Computed values

compound, symmetry, system, method, calculated band gap [eV], expt.
Ca4Sb2S, I-42d, -, r2SCAN, 1.5, -
Pb3O4, Pbam, +0.5% uniaxial strain along [100], r²SCAN+rVV10, 1.3, unstrained Pb3O4 (P42/mbc): band gap 2.1 eV (diffuse reflectance spectroscopy)
B27-titanium monoboride, -, [100] axis strained uniaxially by +4.5%, PBEsol, 0.0, "unstrained TiB (Pnma): band gap 0 eV (a metal, no gap)"
Y4LuP5, I4/m, +3% biaxial strain in the (001) plane, HSE06, 0.0, -
CsLiTeBr4Cl2, C2, at 2 GPa, GW (G0W0 from r²SCAN), 4.3, -
V2CoIrSi2, P-4m2, using the Nb2CoIrSi2 cell parameters, HLE17, 0.4, -
In2Al2As3Sb, Fmm2, using the In2Ga2As3Sb cell parameters, r2SCAN, 0.9, -
NaAlSiTe4, I-4, -, DSH, 2.8, -
Na3Mn2BiO6, C2, ε_biax = +2.25% in the (001) plane, HSE06, 2.3, -
CsCl-type RhIn, Pm-3m, +0.5% uniaxial strain along [111], PBEsol+SOC, 0.0, -
Zr2Pt2GaBi, I-42d, -1% biaxial strain in the (110) plane, r²SCAN+D3(BJ)-ATM, 1.0, -
triclinic CaGe2O5, -, -, r²SCAN0, 5.7, -